Cd8S5Se3 (P3m1)
functional: vdW-DF-cx
average electron effective mass: 0.10 m_e

Mo₃S₃Se₅W (P3m1), +2.4% biaxial strain in the (0001) plane, other dimensions held
functional: PBE+D3(BJ)
average electron effective mass: 0.78 m_e